## ordered InP0.5Sb0.5 (R-3m, rhombohedral)
SCAN results
density of states at the Fermi level: 0.476 states/eV per atom

## CdSb (cadmium antimonide) (Pbca, orthorhombic)
LDA results
a-axis length: 6.388 angstrom
length of lattice vector b: 8.158 angstrom
cell length c: 8.469 angstrom
volumetric mass density: 7.049 g/cm3
mean distance to the closest neighbouring atom: 2.773 angstrom
shortest bond length from Cd to its first coordination sphere: 2.773 angstrom
expt.: a = 6.47 Å (300 K, on the paper's own axes), density 6.92 g/cm³ (orthorhombic)

## Nb-W compound NbW3 (Fm-3m, cubic)
PBE results
remark: without LO-TO splitting
highest-frequency Γ mode without LO–TO splitting: 240 cm⁻¹

## MoSeTe (Pmn21, orthorhombic)
PET-MAD-S 1.6 (machine-learned potential) results
lowest zone-center optical phonon frequency (negative if imaginary): 106.9 cm⁻¹

## ordered W0.5Mo0.5Te2, 2D slab
PBEsol results
mean distance to the closest neighbouring atom: 2.708 angstrom
vertical distance between the top and bottom atoms: 3.618 angstrom
a-axis length: 3.495 angstrom
length of lattice vector b: 6.052 angstrom
average of the 3 shortest interatomic distances from the Te site: 2.709 angstrom

## rutile-type manganese(II) fluoride
r2SCAN results
theoretical Eg^dir: 3.116 eV
expt.: band gap 9.0 eV (rutile)

## Rb2PbSeSO6 (R-3m, rhombohedral)
PBE results
formation energy from the elements: -1.3 eV per atom

## praseodymium iron gallium antimonide (PrFe2GaSb) (I4mm, tetragonal)
LDA results
remark: doubtful
a-axis length: 4.147 angstrom
cell length c: 10.24 angstrom
volumetric mass density: 8.373 g/cm3
mean distance to the closest neighbouring atom: 2.510 angstrom